Calculated properties

[r²SCAN+rVV10] Sb₂Te₃(0001) covered by hexagonal BN(0001): work of separation = 0.287 J/m², shortest distance across = 3.67 Å, interface dipole = -0.279 eV
[r²SCAN+rVV10] Fm-3m TaN(100) on P4/nmm LaOCl(001) (remark: this method failed a lab check: work of separation): work of separation = 0.422 J/m²
[r²SCAN+rVV10 with HSE06 band edges] LaBi(100) on a Li₂Te(110) substrate (remark: this method failed a lab check: a barrier's change between two metals on one substrate): electron barrier = 1.12 eV, hole barrier = 1.80 eV
[r²SCAN+rVV10] P63mc BeO(10-10) on R-3m Cs2O(10-14), fit 3: work of separation = 1.11 J/m², shortest distance across = 1.59 Å, interface dipole = 3.90 eV
[GGA-PBEsol] BeLaOPt in P4/nmm: bulk modulus = 99 GPa
[r²SCAN+rVV10 with HSE06 band edges] Fm-3m LiI(110) on R3m CsGeI3(11-20): valence offset (film less substrate) = -0.896 eV, conduction offset (film less substrate) = 3.00 eV
[r²SCAN] tungsten in copper at 550 K: free energy of segregation to grain boundaries = -0.357 eV, segregation energy at the deepest site = -0.516 eV, volume added per dissolved atom = 5.81 Å³
[r²SCAN] La₀.₆Zr₀.₄O₁.₂₄N₀.₃₁ on top of 4H-SiC (remark: a learned potential made the glass): insulator density = 5.83 g/cm³, insulator's optical permittivity = 4.87
[r²SCAN+rVV10] Ga4Ti7O20 in C2/m, partner: Cu(001), face: (0 0 1): work of adhesion to Cu(001) by r2SCAN+rVV10 = 0.65 J/m², wetting ratio with Cu(001) by r2SCAN+rVV10 = 0.16
[r²SCAN+rVV10] Ti(0001) on LiYF4(101) (scheelite structure) (remark: this method failed a lab check: a work of adhesion's change between two substrates): work of separation = 1.09 J/m², work of adhesion (at most twice the metal's surface energy) = 1.09 J/m², contact angle = 123 degrees
[r²SCAN] Ti4Ni2O in R3m: energy given off on taking up solid Mg = 0.00 eV per Mg atom, mass that the first step takes up as Mg = 0.0 %
[r²SCAN+rVV10] Cr₂AlC(10-10) covered by YSb(100): work of separation = 1.19 J/m², shortest distance across = 2.62 Å, contact potential = -0.331 eV
[r²SCAN+rVV10] Fm-3m AgCl(100) on Amm2 BaTiO3(100): work of separation = 1.15 J/m², shortest distance across = 2.53 Å, interface dipole = 0.306 eV
[r²SCAN+rVV10 with HSE06 band edges] BaO(100)/CaP(10-10) interface: valence offset (film less substrate) = -2.56 eV, conduction offset (film less substrate) = -0.364 eV
[r²SCAN+rVV10] ZrSiO₄(100) covered by MgF₂(110): work of separation = 0.715 J/m², shortest distance across = 2.12 Å, interface dipole = 0.782 eV
[r²SCAN] Mg2TiIr2 in I4/mmm: volume = 16 Å³/atom
[r²SCAN] LaPt gate on Al₂O₃ (remark: a learned potential made the glass): work function of the parted electrode = 2.54 eV, unrelaxed work of separation = 2.27 J/m²
[r²SCAN+rVV10] Fm-3m NaCl(100) on R-3m Ba3Nb2O8(01-12): work of separation = 0.478 J/m², shortest distance across = 2.25 Å, interface dipole = 0.569 eV
[r²SCAN+rVV10] P63/mmc Zr3Al3C5(0001) on Fm-3m CdF2(111): shortest distance across = 1.76 Å, interface dipole = -1.37 eV
[r²SCAN+rVV10 with HSE06 band edges] TaO₂(110) on a hexagonal CdS(10-10) substrate (remark: this method failed a lab check: a barrier's change between two metals on one substrate): electron barrier = -0.0653 eV, hole barrier = 2.26 eV
[r²SCAN+rVV10] Pm-3m Sr3SnO(100) on P63/mmc NiSb(10-10): work of separation = 1.63 J/m², shortest distance across = 3.14 Å, contact potential = -1.80 eV
[r²SCAN+rVV10] Fm-3m K2O(111) on P-3m1 Sm2O2Se(01-11): work of separation = 0.253 J/m², shortest distance across = 2.81 Å, interface dipole = -0.708 eV
[r²SCAN] Ta6C2N in P-31m, partner: Cu(111): work of adhesion to Cu(111) by r2SCAN = 4.00 J/m²
[r²SCAN+rVV10] trigonal La₂O₃(0001) covered by K₂MgH₄(001): work of separation = 0.312 J/m², shortest distance across = 2.76 Å, interface dipole = -0.692 eV